Formula	Space group	Method	Remark	Ratio of bulk modulus to shear modulus	vl [km s⁻¹]	Transverse elastic wave velocity vt [km s⁻¹]	Debye velocity [km s⁻¹]	Debye temperature θD [K]	Minimal lattice thermal conductivity (k_min) [W/(m K)]
Mg4 Sr3 Y1	P4/mmm	r2SCAN	metallic, and in good metals electrons carry most of the heat	1.63	4.06	2.36	2.61	239	0.46
Na6CdBr6Cl2	Fm-3m	r²SCAN+rVV10	-	1.65	3.41	1.98	2.19	221	0.47
Cr2 N6 Sr5	C2/c	r2SCAN	-	2.13	5.44	2.92	3.26	378	0.95
Ni1 S4 Se3 Y8	R-3m	r2SCAN	metallic, and in good metals electrons carry most of the heat	1.67	5.26	3.04	3.37	356	0.79